Computed values

Formula; Symmetry; Case; Method; Remark; Result
Ti₂SiMoC₄; P3m1; Pb(Si) center (site 1 of 2), 1 of 6 replaced; vdW-DF2; doubtful: it includes the strain energy of another functional's geometry; substitution energy E_sub 2.07 eV
CsMnF₄; P4/n; Zn(Mn) center, 1 of 4 replaced; TM; -; "calculated largest spacing between adjacent energy levels near the Fermi level 0.768 eV; calculated HOMO-LUMO gap 0.768 eV"
ZrCuGeAs(1 0 0) surface; P4/nmm; slab thickness = 7.4 Å; HSE06 hybrid DFT; -; density of electronic states g(E) within roughly 0.2 eV on either side of the Fermi level 0.387 states/eV per atom
WMnNi₂(1 0 0) surface; I4/mmm; slab thickness = 7.1 Å; DFT (PBEsol); -; vacuum work function 4.53 eV
V₆Ge₂P; P31m; neutral vanadium-on-germanium antisite, calculated in a cell of 27 atoms; HSE06 hybrid DFT; -; density of electronic states g(E) within roughly 0.4 eV on either side of the Fermi level 0.499 states/eV per atom
Rb₂AuCuTe₂(1 0 0) surface; C2/m; slab thickness = 8.0 Å; PET-OMAD-S (machine-learned potential); -; surface energy 0.05 J/m2
NiAl3; Pnma; Ag substituting for Ni, 1 in 8; r2SCAN meta-GGA; doubtful; substitution energy E_sub 2.22 eV
Ta5Nb3; P4/mmm; (110) surface, 9.3 Å film; DFT (PBEsol); -; surface energy 2.45 J/m2
Mo3AsP2; R32; -; DFT (PBEsol); -; formation energy -0.58 eV per atom
Ti8C5; R-3m; Cl substituting for C (site 2 of 3), 20% Cl; HSE06 hybrid DFT; -; density of electronic states g(E) within roughly 0.4 eV on either side of the Fermi level 0.371 states/eV per atom
KYIn₂Br₆; R3; neutral Y(In) center (site 2 of 2), 30-atom cell, chemical potentials of the pure elements; DFT (PBEsol); -; formation energy E_f -0.06 eV
Ag2HgGeSSe3; Cm; -; HSE06 hybrid DFT; -; "lattice constant a 8.211 angstrom; cell length b 8.304 angstrom; unit-cell edge length c 7.301 angstrom; theoretical density 6.088 g/cm^3; average distance from each atom to its closest neighbor 2.417 angstrom; lattice angle β of the conventional cell 123.8 deg"